* Ti2CrMoC4 (space group P-1), neutral Ti-on-Cr antisite, 32-atom cell: HISS DOS near EF (about ±0.4 eV) 0.170 states/eV per atom, DOS spin polarization near EF -12.07 %, total spin magnetic moment of the cell 2.488 Bohr magnetons, maximum atom-resolved spin moment 2.504 Bohr magnetons
* Ti2N2S (space group Cmc21), (010) surface, 11.8 Å film: GGA-PBEsol surface energy 1.25 J m-2
* La3Rh2In3 (space group P-62m): vdW-DF-cx DOS near EF (about ±0.2 eV) 0.734 states/eV per atom
* Pt2NiCuAl6 (space group Cm), Mn substituting for Pt (next to 8 Al, 2 Cu and 1 Pt), 1 in 6: SevenNet-l3i5 (machine-learned potential) substitution energy 1.94 eV
* GdCoC (space group P4_2/mmc): GGA-PBEsol a-axis length 3.584 Å, lattice parameter c 6.973 Å
* Ni4InSn6 (space group I-42m), (100) surface, 10.1 Å film: BEEF-vdW work function φ 4.54 eV
* RbI3 (space group Pnma), Na replacing Rb, 1 out of 8: PET-OMat-S (machine-learned potential) substitution energy 0.80 eV
* HfZr2S3Se3 (space group Cm): BEEF-vdW (remark: doubtful: it includes the strain energy of another functional's geometry) mixing enthalpy with respect to Cm HfSSe and Cm ZrSSe -0.439 meV per atom
* Mg2Pd3Sn2 (space group R3m), Li replacing Pd (site 2 of 3), 1 out of 12: GGA-PBEsol DOS near EF (about ±0.4 eV) 0.376 states/eV per atom
* Ir4SbAs3Te4 (space group P1): MACE-MPA-0 (machine-learned potential) bulk modulus 129 GPa
* antiperovskite Ba3SnO: vdW-DF3-opt2 theoretical gap between the highest occupied and lowest unoccupied levels 0.000 eV
* RuRhZnSn (space group F-43m), neutral Sn on the Rh site, 32 atoms per supercell, pure elements as reference: BEEF-vdW ΔEf 3.06 eV
* GaGe2Sb (space group I-42d), (110) surface, 8.4 Å film: GGA-PBEsol DOS near EF (about ±0.2 eV) 0.182 states/eV per atom
* Cs2Tl3I2Br3 (space group C2/m): r²SCAN volume per atom 45.0 Å³ per atom
* Zr5MnSb2 (space group I4/mcm), (101) slab, t_film = 12.2 Å: r²SCAN (remark: doubtful) work function φ 3.49 eV
* La3Rh2InGa2 (space group Amm2): GGA-PBEsol isotropic aggregate VP 3.557 km/s, isotropic aggregate VS 1.609 km/s, Debye temperature (elastic) 189.1 K
* Zr6CoRu3Sn6 (space group P-6): r²SCAN volume per atom 19.9 Å³ per atom
* SrBeAsH (space group P4/nmm), neutral H vacancy, 32-atom cell: r²SCAN theoretical largest energy gap near the Fermi level 1.312 eV, theoretical gap between the highest occupied and lowest unoccupied levels 0.000 eV
* Ba5Zn4Ga (space group P4/mmm), (110) slab, t_film = 5.6 Å: HSE12s work function φ 2.37 eV
* AgSn4Sb5 (space group I4/mmm), neutral Sn on the Ag site, supercell of 50 atoms: GGA-PBEsol DOS near EF (about ±0.4 eV) 0.489 states/eV per atom
* MgTl2SiTe4 (space group I-42m), (100) slab, t_film = 16.7 Å: WC ionisation energy 5.46 eV
* LaAl2Si2 (space group P-3m1), neutral Si vacancy defect, supercell of 45 atoms: r²SCAN average outward relaxation of the first-neighbor shell around the defect -0.138 Å, max. displacement of host atoms 0.210 Å
* Ti4V2C3N3 (space group P3m1), O substituting for N (site 2 of 3), 16.7% O: WC DOS near EF (about ±0.4 eV) 0.463 states/eV per atom
* MnMo5Ru2C4N4 (space group Cm), middle pair: r²SCAN DOS near EF (about ±0.4 eV) 0.490 states/eV per atom
* MgYPdAg (space group F-43m): DFT-LDA DOS near EF (about ±0.2 eV) 0.642 states/eV per atom, average electron speed at the Fermi level 5.965 10⁵ m/s
* L10 FeNi, (110) slab, t_film = 3.5 Å: DFT-LDA (remark: doubtful: it includes the strain energy of another functional's geometry) surface energy 3.32 J m-2
* MnRu5Ga4 (space group P4/mmm): GGA-PBEsol DOS near EF (about ±0.2 eV) 0.726 states/eV per atom, DOS spin polarization near EF 15.85 %, polycrystalline shear modulus in the Voigt-Reuss-Hill approximation 111.0 GPa, VRH-averaged elastic modulus E 287.5 GPa, c11 343.2 GPa, c12 180.4 GPa
* Pb4S2SeTe (space group R-3m): AM05 (remark: doubtful) harmonic mean of the directional hole effective masses 0.127 m₀
* Rb2VCl3F (space group Immm), (100) surface, 10.5 Å film: HSE (remark: not the ground state) net spin moment 0.43 μ_B/atom
* Zr4TiMn7V4 (space group I4mm): MACE-MPA-0 (machine-learned potential) enthalpy of formation -0.07 eV/atom
* Mg3Y3Pd2Au (space group P-62m), (10-10) slab, t_film = 12.9 Å: r²SCAN work function φ 3.22 eV
* InGaAl2O6 (space group R3m), Pb replacing In, 1 out of 4: HSE (remark: doubtful: it includes the strain energy of another functional's geometry) substitution energy 3.67 eV